DFT results

At the r²SCAN level, titanium carbide (TiC) (Fm3̄m) shows a bulk modulus from uniform scaling of the cell at fixed fractional coordinates of 262 GPa. According to r²SCAN, amorphous Ta40W35Si25 (without spin) (remark: not checked against measurements; a learned potential made the glass; rough, from one cell) has a bulk modulus of 240 GPa. At the r²SCAN level, amorphous-phase Mo₂C (nspin = 1) (remark: not checked against measurements; a learned potential made the glass; rough, from one cell) shows a bulk modulus of 280 GPa. According to r²SCAN, V2AlC (P63/mmc) has a bulk modulus from uniform scaling of the cell at fixed fractional coordinates of 218 GPa. According to r²SCAN, aluminum (Al) (Fm3̄m) has a bulk modulus from uniform scaling of the cell at fixed fractional coordinates of 94 GPa. At the r²SCAN level, silver (Ag) (Fm3̄m) shows a bulk modulus from uniform scaling of the cell at fixed fractional coordinates of 104 GPa. At the r²SCAN level, scandium trialuminide (Al₃Sc) (Pm3̄m) shows a bulk modulus from uniform scaling of the cell at fixed fractional coordinates of 92 GPa. According to r²SCAN, tungsten disilicide (WSi₂) (I4/mmm) has a bulk modulus from uniform scaling of the cell at fixed fractional coordinates of 238 GPa. At the r²SCAN level, amorphous Ta4N (without spin) (remark: not checked against measurements; a learned potential made the glass; rough, from one cell) shows a bulk modulus of 220 GPa. According to r²SCAN, zirconium disilicide (ZrSi₂) (Cmcm) has a bulk modulus from uniform scaling of the cell at fixed fractional coordinates of 136 GPa. According to r²SCAN, amorphous TaN (without spin) (remark: not checked against measurements; a learned potential made the glass; rough, from one cell) has a bulk modulus of 250 GPa. According to r²SCAN, Mo₃Al (Pm3̄n) has a bulk modulus from uniform scaling of the cell at fixed fractional coordinates of 235 GPa. According to r²SCAN, amorphous-phase W₂N (nspin = 1) (remark: not checked against measurements; a learned potential made the glass; rough, from one cell) has a bulk modulus of 280 GPa.